Compound  Space group  System  Theory  Remark  Result
KNbS₃  #148  -  r2SCAN+D3(BJ)  doubtful  harmonic mean of the directional hole effective masses 0.693 m₀
Mg₅S₃Se₂  #8  +2.4% equibiaxial strain in (001)  DD-PBE0  -  calculated band-gap energy 4.51 eV
Ba₂CdTe₂F₂  #115  -  PBE0  -  elastic stiffness c33 49.05 GPa; elastic stiffness c44 24.60 GPa; VRH Poisson's ratio 0.285; longitudinal wave velocity of the polycrystalline aggregate 3.476 km s⁻¹; speed of sound (shear waves, polycrystal) 1.906 km s⁻¹; Debye temperature (elastic) 206.9 K
Ta₃S₂  #139  -  rVV10  -  electronic density of states near the Fermi level (within about 0.2 eV) 0.461 states/eV per atom; modulus of rigidity (Hill average) 53.63 GPa; aggregate Young's modulus Y (VRH) 131.3 GPa; elastic stiffness c11 299.0 GPa; elastic stiffness c12 98.82 GPa; elastic stiffness c13 20.89 GPa